{"compound": "alpha-molybdenum ditelluride", "system": "two-dimensional crystal, layer count 2", "method": "GLLB-SC", "electron effective mass [m_e]": 0.54}
{"compound": "HfSSe", "space_group": "No. 12", "system": "two-dimensional crystal, layer number N = 1", "method": "GLLB-SC", "electron effective mass [m_e]": 0.38}
{"compound": "γ-InSe", "space_group": "R3m", "system": "sheet, 3 layers", "method": "PBE+D3(BJ)", "electron effective mass [m_e]": 0.14}
{"compound": "WMoSe₃Te", "space_group": "No. 31", "system": "two-dimensional crystal, layer number N = 1", "method": "rev-vdW-DF2", "electron effective mass [m_e]": 0.55}
{"compound": "CdTeMoO6", "space_group": "P-421m", "system": "sheet, 1 layer", "method": "SCAN", "electron effective mass [m_e]": 1.05}
{"compound": "Mg₇ZnS₆SeTe", "space_group": "No. 8", "method": "DFT-PBE", "electron effective mass [m_e]": 0.23}
{"compound": "La₂ScAlO₆", "space_group": "No. 148", "method": "vdW-DF-C09", "electron effective mass [m_e]": 2.03}
{"compound": "delta-gallium selenide", "expt.": "GaSe (phase not stated): electron mass = 0.5 m_e (in the basal plane, indirect-gap conduction band minimum)", "method": "r2SCAN+D3(BJ)", "electron effective mass [m_e]": 0.14}
{"compound": "ordered Cs₀.₂₅Rb₀.₇₅H", "space_group": "No. 221", "method": "DFT-PBEsol", "electron effective mass [m_e]": 0.47}
{"compound": "YGaIn₄N₆", "space_group": "No. 164", "method": "DFT (LDA)", "remark": "doubtful", "electron effective mass [m_e]": 0.11}
{"compound": "Cd₂TiSnO₆", "space_group": "No. 146", "method": "mBJ", "remark": "doubtful", "electron effective mass [m_e]": 0.60}
{"compound": "Ba₄Hf₃ZrS₁₂", "space_group": "No. 2", "method": "DFT (r2SCAN)", "electron effective mass [m_e]": 0.32}